DFT results

rhombohedral ScLaSe₂ [R3m]
functional: DFT (r2SCAN)
remark: doubtful
intrinsic resistivity at 300 K: 43.3 micro-ohm cm

Au3Ag3Al2 [P-62m]
functional: DFT (r2SCAN)
intrinsic resistivity at 300 K: 11.4 micro-ohm cm

tetragonal Au₃Ni [I4/mmm]
functional: DFT (PBEsol)
intrinsic resistivity at 300 K: 2.6 micro-ohm cm

orthorhombic HfLaC [Pmmn]
functional: DFT (r2SCAN)
remark: doubtful
intrinsic resistivity at 300 K: 66.8 micro-ohm cm